First-principles data

We ran DFT-PBEsol on Y4N2STeSe (space group Cm) and found that its formation energy is -1.86 eV/atom. We ran vdW-DF on a (110)-oriented surface of vanadium indium fluoride (VInF$_{3}$) (space group C2/m) (11.1 Å film) and found that its largest spin moment on one atom is 2.324 μB. We ran HSE12 on the intermetallic Nb$_{3}$Ir$_{4}$Zn(110) surface (space group P4/mmm) (6.1 Å film) and found that its computed band gap is 0.00 eV. We ran MN15 on a neutral S$_{\mathrm{Te}}$ center (site 5 of 5) in Cd$_{2}$Hg$_{4}$STe$_{5}$ (space group P3m1) (36-atom cell) and found that its computed widest gap near the Fermi level is 1.046 eV and its computed gap between filled and empty levels is 1.046 eV.